{"formula": "gas-phase dissociative electron attachment e⁻ + nHexNH2 → NH2CH2CH2CH2CH2 + C2H5⁻", "case": "parent molecule: hexylamine", "xc": "ωB97M-V//ωB97X-D3(BJ)", "remark": "not checked against measurements", "thermochemical threshold energy at 0 K [eV]": 3.97}
{"formula": "gas-phase dissociative ionization e⁻ + ZnHMe → ZnMe⁺ + H + 2 e⁻", "xc": "CCSD(T)//ωB97X-D3(BJ)", "remark": "not checked against measurements", "thermochemical threshold energy at 0 K [eV]": 10.64}
{"formula": "the gas-phase dissociative electron attachment e⁻ + TaCl3I → TaCl3 + I⁻", "xc": "r²SCAN-D4//ωB97X-D3(BJ)", "remark": "not checked against measurements; a ground state's spin is unsure", "thermochemical threshold energy at 0 K [eV]": -0.01}
{"formula": "gas-phase dissociative ionization e⁻ + P(iPr)Cl2 → PCl2 + iPr⁺ + 2 e⁻", "xc": "ωB97M-V//ωB97X-D3(BJ)", "remark": "not checked against measurements", "thermochemical threshold energy at 0 K [eV]": 10.08}
{"formula": "W⁻ production from gas-phase WF by electron attachment with F atom loss", "xc": "r²SCAN-D4//ωB97X-D3(BJ)", "remark": "not checked against measurements", "thermochemical threshold energy at 0 K [eV]": 4.73}
{"formula": "gas-phase dissociative ionization e⁻ + GeCl2(NMe3) → GeCl2 + NMe3⁺ + 2 e⁻", "xc": "B2GP-PLYP-D3(BJ)//ωB97X-D3(BJ)", "remark": "not checked against measurements", "thermochemical threshold energy at 0 K [eV]": 8.94}
{"formula": "gas-phase dissociative electron attachment e⁻ + CH2tBu → tBu + CH2⁻", "case": "parent molecule: neopentyl radical", "xc": "CCSD(T)//ωB97X-D3(BJ)", "remark": "not checked against measurements", "thermochemical threshold energy at 0 K [eV]": 3.42}
{"formula": "AlCl⁻ formation through loss of neutral CF3 in DEA to gaseous Al(CF3)Cl", "xc": "ωB97M-V//ωB97X-D3(BJ)", "remark": "not checked against measurements", "thermochemical threshold energy at 0 K [eV]": 1.17}